First-principles data

According to PBEsol, Al1 N2 Sc1 (space group Cm, no. 8) (in the unit cell of InAlN2) has a lowest optical phonon at the zone centre (negative if imaginary) of 164.8 cm⁻¹, a mean electronic relative permittivity of 5.864 and a long-wavelength refractive index (mean over directions) of 2.422.

At the MACE-MPA-0 (machine-learned potential) level, Hf1 N5 Ti3 V1 (space group Cm, no. 8) (remark: without LO-TO splitting) shows a highest zone-center phonon frequency of 592 cm⁻¹.

At the PBE level, N3 Sc2 Y1 (space group C2/m, no. 12) shows a volume of 12.6 Å³ per atom.

According to r2SCAN, a two-dimensional crystal of O2 Sn1 Zn1 (remark: doubtful) has an electron affinity of 4.97 eV.

At the PBE level, Ge1 Si2 (space group Cm, no. 8) (-1% axial strain in the [100] direction) shows a calculated smallest direct gap of 0.534 eV.

At the r2SCAN level, Al1 In1 O3 (space group Cm, no. 8) shows a calculated smallest direct gap of 2.774 eV.

According to PBEsol, In2PAs (space group P3m1) (+2% biaxial strain in the (0001) plane) has a lowest optical phonon at the zone centre (negative if imaginary) of 29.42 cm⁻¹.

At the PBEsol level, Zr4Al3C6 (space group P63/mmc) (+1.2% shear strain between [0001] and [11-20]) shows a mean distance to the nearest neighbour of 2.157 Å, a shortest distance from Al to its first shell of neighbours of 1.924 Å and a longest distance from Al to its first shell of neighbours of 2.051 Å.